Computed values

V11Ir in Immm
functional: DFT-PBEsol
formation energy per atom: -0.19 eV per atom

MgSc₃Au₂ in P4/mmm, no. 123
functional: hybrid DFT (HSE06)
remark: doubtful: it includes the strain energy of another functional's geometry
formation energy per atom: -0.59 eV per atom

SrThCl6 in R-3
functional: DFT (r2SCAN)
remark: doubtful: it includes the strain energy of another functional's geometry
formation energy per atom: -2.58 eV per atom

magnesium ditelluride in Pnnm, no. 58
functional: DFT (r2SCAN)
formation energy per atom: -0.67 eV per atom

stannite Cu₂HgSnTe₄
functional: revTPSS
remark: doubtful: it includes the strain energy of another functional's geometry
formation energy per atom: -0.06 eV per atom

Sr₈Te₃SeH₈ in C2/m, no. 12
functional: BEEF-vdW
remark: doubtful: it includes the strain energy of another functional's geometry
formation energy per atom: -1.07 eV per atom

Ge₄Si₉C in Cm, no. 8
functional: DFT-PBEsol
formation energy per atom: 0.10 eV per atom

Ba₃Al₄ in Immm, no. 71
functional: hybrid DFT (HSE06)
remark: doubtful: it includes the strain energy of another functional's geometry
formation energy per atom: -0.18 eV per atom